First-principles data

formula & system & functional & remark & result \\
\hline
a-In–Ga–Zn–O with cation ratio In:Ga:Zn = 1:1:4 & 12 In atoms, quenched structure 5, no defects & r²SCAN & such values missed their lab check, which had only other elements; a learned potential made the glass & ¹¹⁵In C_Q magnitude averaged over all sites 172 MHz; mean absolute value of C_Q (e²qQ/h) for ¹¹⁵In in the 8 InO5 polyhedra 176 MHz; mean absolute value of C_Q (e²qQ/h) for ¹¹⁵In in the 3 InO6 polyhedra 159 MHz \\
a-In–Ga–Zn–O with cation ratio In:Ga:Zn = 4:1:1 & 48 In atoms, quenched structure 7, no defects & r²SCAN & such values missed their lab check, which had only other elements; a learned potential made the glass & ¹¹⁵In C_Q magnitude averaged over all sites 184 MHz; mean absolute value of C_Q (e²qQ/h) for ¹¹⁵In in the 6 InO4 polyhedra 206 MHz; mean absolute value of C_Q (e²qQ/h) for ¹¹⁵In in the 15 InO5 polyhedra 186 MHz; mean absolute value of C_Q (e²qQ/h) for ¹¹⁵In in the 26 InO6 polyhedra 177 MHz \\
amorphous In-Ga-Zn oxide (In:Ga:Zn = 3:2:1) & 36 In atoms, defect-free, quenched sample 4 & HSE06 on r2SCAN geometries & such values missed their lab check, which had only other elements; a learned potential made the glass & ¹¹⁵In C_Q magnitude averaged over all sites 221 MHz; mean absolute value of C_Q (e²qQ/h) for ¹¹⁵In in the 14 InO5 polyhedra 208 MHz; mean absolute value of C_Q (e²qQ/h) for ¹¹⁵In in the 20 InO6 polyhedra 220 MHz \\
amorphous In-Zn-O with In:Zn = 1:1 & in the absence of defects & r²SCAN & such values missed their lab check, which had only other elements; a learned potential made the glass & ensemble average of the mean ¹¹⁵In C_Q magnitude over 7 quenched structures 199 MHz; mean absolute C_Q(¹¹⁵In), min. of 7 quenched samples 178 MHz; mean absolute ¹¹⁵In quadrupolar coupling constant C_Q (maximum of 7 quenched samples) 206 MHz; 1σ dispersion of the mean absolute C_Q(¹¹⁵In) over 7 quenched samples 10 MHz \\
a-In–Ga–Zn–O with cation ratio In:Ga:Zn = 1:3:2 & 12 In atoms, quenched structure 8, no defects & HSE06 on r2SCAN geometries & such values missed their lab check, which had only other elements; a learned potential made the glass & ¹¹⁵In C_Q magnitude averaged over all sites 217 MHz; mean absolute value of C_Q (e²qQ/h) for ¹¹⁵In in the 4 InO5 polyhedra 234 MHz; mean absolute value of C_Q (e²qQ/h) for ¹¹⁵In in the 8 InO6 polyhedra 209 MHz \\
amorphous In-Ga-O with In:Ga = 1:1 & 36 In atoms, quenched structure 6, no defects & r²SCAN & such values missed their lab check, which had only other elements; a learned potential made the glass & ¹¹⁵In C_Q magnitude averaged over all sites 218 MHz; mean absolute value of C_Q (e²qQ/h) for ¹¹⁵In in the 19 InO5 polyhedra 226 MHz; mean absolute value of C_Q (e²qQ/h) for ¹¹⁵In in the 15 InO6 polyhedra 202 MHz \\
amorphous In-Ga-O with In:Ga = 1:5 & 12 In atoms, quenched structure 6, no defects & r²SCAN & such values missed their lab check, which had only other elements; a learned potential made the glass & ¹¹⁵In C_Q magnitude averaged over all sites 209 MHz; mean absolute value of C_Q (e²qQ/h) for ¹¹⁵In in the 5 InO5 polyhedra 242 MHz; mean absolute value of C_Q (e²qQ/h) for ¹¹⁵In in the 7 InO6 polyhedra 185 MHz \\
amorphous form of In2O3 & 72 In atoms, quenched structure 5, no defects & HSE06 on r2SCAN geometries & such values missed their lab check, which had only other elements; a learned potential made the glass & ¹¹⁵In C_Q magnitude averaged over all sites 205 MHz; mean absolute value of C_Q (e²qQ/h) for ¹¹⁵In in the 24 InO5 polyhedra 215 MHz; mean absolute value of C_Q (e²qQ/h) for ¹¹⁵In in the 46 InO6 polyhedra 196 MHz \\